Simulation summary

Q: What does DFT-r2SCAN give for PtCaSb2 (No. 129)?
A: The formation energy is -0.7 eV per atom.

Q: What does DFT-r2SCAN give for TlFeS2O8 (No. 148)?
A: The density is 4.48 g/cm³, the energy above competing phases is -29 meV/atom and the cohesive energy is 4.45 eV/atom.

Task: estimate the r2SCAN+rVV10 result for GaAgSi2As4 (No. 82).
Answer: density 5.02 g/cm³ and cohesive energy 3.63 eV/atom

Task: estimate the r2SCAN+U result for Fe4CoMgO8 (No. 160).
Answer: volume 11 Å³ per atom

Task: estimate the DFT-r2SCAN result for LaPt2Au3 (P6/mmm) (no spin).
Answer: volume 20 Å³ per atom

Q: What does r2SCAN+D4 give for CN2S2Cl (No. 14)?
A: The density is 2.09 g/cm³ and the energy above competing phases is 267 meV/atom.

Q: What does r2SCAN+rVV10 give for CsCu3Te2 (P-3m1)?
A: The volume is 33 Å³ per atom.

Task: estimate the DFT-r2SCAN result for Gd3HgB (Pm-3m).
Answer: largest atomic moment 7.06 μB, magnetisation 2.07 T, size of the spin polarisation at Fermi level 63 % and lead of parallel spins over the best other order 34 meV per magnetic atom

Q: What does r2SCAN+rVV10 give for Cu13Ti5Te11Se5 (P1)?
A: The computed least direct gap is 0.77 eV.

Q: What does DFT-r2SCAN give for La3K3Te2S4 (No. 166)?
A: The net magnetic moment is 0.0 μB per atom.

Task: estimate the r2SCAN+U result for CoBeO2 (No. 122).
Answer: computed band gap 3.4 eV

Q: What does r2SCAN with spin-orbit coupling in second variation give for OsMnSi (No. 62)?
A: The orbital moment of the most magnetic atom in r2SCAN is 0.049 μB.

Q: What does r2SCAN+rVV10 give for Sc2TlF7 (No. 12)?
A: The shear modulus is 15 GPa and the Young's modulus is 36 GPa.

Task: estimate the DFT-r2SCAN result for NbNiOs2 (Cmcm).
Answer: net magnetic moment 0.0 μB per atom

Task: estimate the DFT-HSE06 result for LuCsS2 (No. 194).
Answer: computed band gap 3.1 eV

Q: What does DFT-r2SCAN give for AlBe2Cl2F5 (No. 12)?
A: The volume is 15 Å³ per atom.

Task: estimate the r2SCAN+rVV10 result for B2 strontium monosulfide.
Answer: bulk modulus 59 GPa
Experiment gives SrS (Fm-3m) a bulk modulus of 58 GPa.

Task: estimate the DFT-r2SCAN result for BaMnO3 (P-6m2).
Answer: computed band gap 2.4 eV

Task: estimate the DFT-r2SCAN result for Mn4PdZn (P4/mmm).
Answer: density 7.48 g/cm³, energy above competing phases -35 meV/atom, cohesive energy 3.33 eV/atom and states at Fermi level 0.28 per eV per atom

Q: What does DFT-r2SCAN give for TcV2Si (No. 91)?
A: The volume is 13 Å³ per atom.

Q: What does DFT-r2SCAN give for AlTl2KF6 (No. 225)?
A: The density is 6.04 g/cm³, the energy above competing phases is -6 meV/atom and the cohesive energy is 4.35 eV/atom.

Q: What does DFT-r2SCAN give for cuprous azide (No. 141)?
A: The volume is 13 Å³ per atom.

Q: What does DFT-PBEsol give for iron monoantimonide (No. 194)?
A: The largest atomic moment is 1.45 μB, the magnetisation is 0.00 T, the size of the spin polarisation at Fermi level is 0.0 % and the lead of parallel spins over the best other order is -41 meV per magnetic atom.

Q: What does DFT-HSE06 give for ZnAg2GeTe4 (No. 121)?
A: The computed least direct gap is 0.34 eV.

Task: estimate the DFT-HSE06 result for rubidium perchlorate (No. 125).
Answer: computed least direct gap 7.46 eV

Task: estimate the DFT-r2SCAN result for Li4CaAs2 (P63/mmc).
Answer: density 2.86 g/cm³, energy above competing phases 46 meV/atom and cohesive energy 2.97 eV/atom

Q: What does DFT-PBE give for LiB9 (No. 194)?
A: The shear modulus is 102 GPa and the Young's modulus is 254 GPa.

Q: What does an optimally tuned hybrid (PBE-based, with a spin-orbit correction) give for Sr2PO3F3 (No. 9)?
A: The computed excess of the least direct gap over the band gap, by the optimally tuned hybrid is 0.24 eV.

Task: estimate the r2SCAN+U result for VTiO3 (No. 148).
Answer: density 4.65 g/cm³ and energy above competing phases -30 meV/atom

Task: estimate the HSE06+D3 result for IrOF4 (No. 15).
Answer: density 5.62 g/cm³

Q: What does r2SCAN+rVV10 give for La3CI5 (P-1)?
A: The volume is 38 Å³ per atom.

Task: estimate the r2SCAN+U result for MnCs2Cl6 (No. 225).
Answer: largest atomic moment 3.18 μB, magnetisation 0.00 T and lead of parallel spins over the best other order -1 meV per magnetic atom